Calculated properties

## ZrCu2Sr2S5 in C2/m, #12
perturbation theory (r2SCAN) results
electronic dielectric constant supplied to AMSET: 7.8

## defect chalcopyrite Ga2CdSe4 in I-4, #82, (1 0 1)-oriented surface
r2SCAN+rVV10 results
surface energy per unit area: 0.59 J/m²

## BaCu2Ge in R-3m
DFT-r2SCAN results
volume per atom: 22.0 Å³/atom

## TaZr2C3 in C2/m, #12
DFT-r2SCAN results
plasma energy ħω_p (r2SCAN): 5.49 eV
r2SCAN resistivity of a square wire of width 8 nm at 300 K: 34.8 uOhm cm
phonon contribution to the resistivity at 77 K (Ziman formula, r2SCAN meta-GGA): 1.67 uOhm cm
Drude momentum relaxation time at T = 300 K calculated with r²SCAN: 9.2 fs
r2SCAN relative temperature coefficient of the electron-phonon resistivity, d(ln ρ)/dT, at 300 K: 0.465 % per K
maximum-to-minimum directional resistivity ratio from the r²SCAN functional: 1.07

## Ge2MoO5 in P21/c, #14
HSE06, with r2SCAN's spin-orbit correction results
computed photodiode Eg: 2.41 eV

## CoFe6 in R-3m, #166, (02-27)-oriented surface
DFT-r2SCAN results
surface energy per unit area: 2.57 J/m²

## Pd8Co3 in C2/m, #12, (3 1 -2)-oriented surface
DFT-r2SCAN results
surface energy per unit area: 1.52 J/m²

## Fe3Co4Al in P4/mmm
DFT-PBEsol results
average transport spin polarization P (phonon scattering only): 89 %
largest phonon-limited transport spin polarisation along any direction: 90 %
magnitude of the mean phonon-limited current spin polarization: 89 %
smallest principal value of the phonon-limited resistivity tensor at 300 K: 4.17 uOhm cm

## Na2CuFeO4 in P2/m, gap: own, wavelength: 365, period: 100, width: 30, height: 150
Meep, on r2SCAN+U results
ER of the wire-grid polarizer (WGP) at 365 nm: 7.4 dB
transmittance of the wire-grid polariser at a wavelength of 365 nm: 66 %

## Ta3TiC4 in Pm-3m, #221
DFT-r2SCAN results
magnetic moment: 0.00 μ_B/atom

## IrSnTe in P21/c, #14
DFT-r2SCAN results
bulk modulus B: 117 GPa

## NiAs2O4 in P42/mbc, #135, (2 1 0)-oriented surface
DFT-r2SCAN results
remark: may be polar
surface energy per unit area: 0.51 J/m²

## MnCaPF in P4/nmm, #129
DFT-HSE06 results
birefringence Δn (λ = 193 nm, HSE06 bands): 0.926
index of refraction at λ = 193 nm (HSE06): 1.96

## Pb2IClF2 in P4/nmm, #129
DD-r2SCANH with spin-orbit coupling results
difference between the lowest direct and fundamental band gaps (E_dir − Eg) in DD-r2SCANH: 0.00 eV

## hcp Os
DFT-r2SCAN results
theoretical density: 22.54 g/cc
energy above the lowest-energy combination of other phases: 1 meV atom⁻¹
cohesion energy: 8.12 eV/atom
density of states at the Fermi level: 0.58 per eV per atom
experimental value: density = 22.48 g/cm³ (directly measured), cohesive energy = 187 kcal/mol (hcp, heat of sublimation)

## ordered ZnSiSb0.5As1.5 in C2, #5, temperature: 600, bands: hse06, doping: 20
Boltzmann transport at a constant relaxation time (r2SCAN's bands fitted to HSE06's, with spin-orbit coupling) results
S (n-type, 10²⁰ cm⁻³, 600 K, constant τ): -175 μV K⁻¹
inertial (conductivity) effective mass at 600 K with 10²⁰ electrons/cm³: 0.33 m0
n-type Nv*K* at 600 K and a carrier density of 10²⁰ cm⁻³: 3.9
n-type PF_max (600 K, τ = 10 fs): 43.8 μW/(cm K²)
peak thermoelectric power factor (PF) for electrons along the most favorable axis at 600 K with a constant relaxation time of 10 fs: 45.0 μW/(cm K²)
ratio of the maximum n-type power factor along the best axis to the worst-axis power factor at the same carrier concentration and 600 K: 1.0

## Cu2TiP in I41/amd, #141
DFT-r2SCAN results
bulk modulus B: 168 GPa

## La2MgNiO6 in R-3, temperature: 300
Boltzmann equation in PBEsol results
isotropic average of κph at T = 300 K from the Peierls-Boltzmann equation at the PBEsol level: 2.18 W/m-K
lattice thermal conductivity along the least conductive direction at 300 K (BTE, PBEsol): 2.02 W/m-K
lattice thermal conductivity anisotropy κ_max/κ_min at 300 K (PBEsol, BTE): 1.23
phonon ⟨Γ/ω⟩ at 300 K (PBEsol, BTE): 3.38 %
interband tunnelling share of κ_lat at 300 K (Boltzmann equation, PBEsol functional): 17.39 %

## Ni6SbTe2 in I4mm
r2SCAN+rVV10, with independent particles results
optical constant k of the film at 365 nm: 1.87
optical constant n of the film at a wavelength of 365 nm: 2.17

## monoclinic MnCuO2, start: r²SCAN
G0W0@r2SCAN results
G₀W₀(r²SCAN) bandgap: 1.61 eV
smallest same-spin direct gap from G0W0 on top of r²SCAN: 1.83 eV
exchange splitting of the conduction band minimum from G0W0 on top of r2SCAN: 0.00 eV
spin splitting ΔE_VBM (G₀W₀/r²SCAN): 0.00 eV

## double perovskite MoLa2LiO6
Meep, on r2SCAN+U with the gap of HSE06 results
ER of the wire-grid polarizer (WGP) at 193 nm: 29.9 dB
transmittance of the wire-grid polariser at a wavelength of 193 nm: 28 %

## Sr3Ir2O9 in R-3c
DFT-r2SCAN results
max. atomic moment: 0.93 Bohr magnetons
magnetic polarization J: 0.00 T
energy of the lowest non-ferromagnetic order relative to the ferromagnetic state: -92 meV per magnetic atom

## GaCdAgTe3 in C2221, #20, (3 0 1)-oriented surface
r2SCAN+rVV10 results
surface energy per unit area: 0.43 J/m²

## CdAl4O7 in C2/c
DFT-HSE06 results
computed energy gap: 4.92 eV